Calculated properties

| compound | case | functional | remark | result |
|---|---|---|---|---|
| TS3 for Ti–O cleavage by H3PO4 in the TiO2 cluster model Ti(OH)2F-OTi(OH)3 in aqueous solution | 3 further explicit waters, etchant at 1 mol/L, a path on which the metal first binds the new group; at this point: Ti-O breaks | B3LYP-D4/C-PCM | the vibrations don't confirm a saddle | Ti–O_LG distance (LG: leaving group) 3.137 Å; modulus of the imaginary frequency ωi 30 cm-1 |
| the transition state in the aqueous cleavage of the Ti-O bond of Ti(OSiH3)2(OH)-OSiH3 (a cluster model of a silicate of Ti) by acid hydrolysis with H3O⁺ | 3 further explicit waters, etchant at 1 mol/L, hydrolysis; at this point: Ti-O breaks | B3LYP-D4/C-PCM | - | Ti–O_LG distance (LG: leaving group) 2.998 Å; modulus of the imaginary frequency ωi 39 cm-1 |
| first-TS structure for aqueous H2O2 etching of the Ti-O bond in Ti(OH)F2-OTi(OH)3, modelling TiO2, with the O-O bond of H2O2 intact | 3 further explicit waters, etchant at 1 mol/L, a path on which the metal first binds the new group; at this point: Ti-O forms | B3LYP-D4/C-PCM | - | Ti–O_LG distance (LG: leaving group) 1.884 Å; modulus of the imaginary frequency ωi 68 cm-1; d(Ti–O) of the forming bond 3.161 Å; ∠(incoming group···central atom–leaving group) 74 ° |